According to r²SCAN+rVV10, GaN(0001), with OH on three in four of the top Ga atoms and H2O on the rest, after adsorbing 7.6 HF per nm² (1.05 nm² cell) (remark: a rebuilt layer, which a real surface needn't reach; the polar slab has an unscreened field; the starting surface has a lower form) has a mean Bader charge before the modification (lifted surface Ga bonded to 2 F of the added atoms) of 1.74 e, a mean Bader charge after the modification (lifted surface Ga bonded to 2 F of the added atoms) of 2.11 e, a mean length of the intact back bonds to N before the modification (lifted surface Ga bonded to 2 F of the added atoms) of 1.945 Å and a mean length of the intact back bonds to N after the modification (lifted surface Ga bonded to 2 F of the added atoms) of 2.009 Å.